Computed values

Crystal  Theory  Remark  Result
single W adatom on 2 ML pseudomorphic Cu/W(110)  r2SCAN+rVV10  the adatom is metastable, as it's lower once it enters or rearranges the surface; the adatom is partly embedded, or the surface buckles under it; functionals disagree on its spin; the added element's arrangement is assumed  d$_{min}$(adatom–Cu) at the lowest-energy adsorption site 2.44 angstrom; perpendicular height over the clean surface's highest atom, in the most favorable site 0.17 angstrom; QTAIM (Bader) charge at the minimum-energy site 0.44 e; abs(μ$_{spin}$) on the adatom (Hirshfeld, lowest site) 1.39 μB
individual ruthenium adatom on a two-monolayer pseudomorphic copper film on Mo(110)  r2SCAN+rVV10  probably depends on the cell's size; functionals disagree on its spin; the added element's arrangement is assumed  nearest-neighbor Cu distance at the saddle point of the minimum-barrier hop 2.40 angstrom; transition-state height above the clean surface's topmost atom, for the lowest-barrier hop 0.08 angstrom; Bader partial charge at the lowest-barrier hop's transition state -0.12 e; magnitude of the adatom's Hirshfeld spin moment at the transition state of the lowest-barrier hop 1.54 μB